Simulation summary

r²SCAN run on Rb2B12H12 [Fm-3, no. 202], T = 300 K finished: percentage share of four-phonon interactions in the scattering of heat-conducting phonons = 17, wave-like tunneling share of κL in percent = 8
r2SCAN+U run on MnH2P2O7 [C2/c, no. 15], T = 600 K finished: percentage share of four-phonon interactions in the scattering of heat-conducting phonons = 16, wave-like tunneling share of κL in percent = 35
r²SCAN run on Mg4P6N12Se [I-43m, no. 217], T = 300 K finished: percentage share of four-phonon interactions in the scattering of heat-conducting phonons = 3, wave-like tunneling share of κL in percent = 1
r²SCAN run on SrMg3(CO3)4 [R32, no. 155], T = 600 K finished: percentage share of four-phonon interactions in the scattering of heat-conducting phonons = 32, wave-like tunneling share of κL in percent = 34
r2SCAN+rVV10 run on UB2O6 [C2/c, no. 15], T = 300 K finished: percentage share of four-phonon interactions in the scattering of heat-conducting phonons = 9, wave-like tunneling share of κL in percent = 6
r²SCAN run on NaLa2(CO3)3F [P-6m2, no. 187], T = 300 K finished: percentage share of four-phonon interactions in the scattering of heat-conducting phonons = 15, wave-like tunneling share of κL in percent = 12
r²SCAN run on LiH2C5O4 [P-1, no. 2], T = 300 K finished: percentage share of four-phonon interactions in the scattering of heat-conducting phonons = 16, wave-like tunneling share of κL in percent = 15
r²SCAN run on witherite (BaCO3) [Pnma], at 300 K finished: percentage share of four-phonon interactions in the scattering of heat-conducting phonons = 9, wave-like tunneling share of κL in percent = 5
r²SCAN run on CaMg3(CO3)4 [R32, no. 155], T = 600 K finished: percentage share of four-phonon interactions in the scattering of heat-conducting phonons = 29, wave-like tunneling share of κL in percent = 35
r²SCAN run on CdThMo3O12 [P6_3/m, no. 176], T = 300 K finished: percentage share of four-phonon interactions in the scattering of heat-conducting phonons = 7, wave-like tunneling share of κL in percent = 29
r²SCAN run on Ba2YBiO6 [R-3, no. 148], T = 300 K finished: percentage share of four-phonon interactions in the scattering of heat-conducting phonons = 28, wave-like tunneling share of κL in percent = 25
r²SCAN run on NaLa(CO3)2 [Pmc21], at 300 K finished: percentage share of four-phonon interactions in the scattering of heat-conducting phonons = 11, wave-like tunneling share of κL in percent = 17
r²SCAN run on CuB2S4O16 [P-1, no. 2], T = 300 K finished: percentage share of four-phonon interactions in the scattering of heat-conducting phonons = 9, wave-like tunneling share of κL in percent = 14
r²SCAN run on La2O2(O2) [C2/m, no. 12], T = 300 K finished: percentage share of four-phonon interactions in the scattering of heat-conducting phonons = 12
r²SCAN run on KSrVO4 [P2_12_12_1, no. 19], T = 600 K finished: percentage share of four-phonon interactions in the scattering of heat-conducting phonons = 21
r²SCAN run on Tl2B12H12 [Fm-3, no. 202], T = 300 K finished: percentage share of four-phonon interactions in the scattering of heat-conducting phonons = 17, wave-like tunneling share of κL in percent = 24
r²SCAN run on K2CaSi2O5(CO3) [P6322], at 300 K finished: percentage share of four-phonon interactions in the scattering of heat-conducting phonons = 18, wave-like tunneling share of κL in percent = 21
r²SCAN run on CaO3 [Aea2, no. 41], T = 300 K finished: percentage share of four-phonon interactions in the scattering of heat-conducting phonons = 26, wave-like tunneling share of κL in percent = 9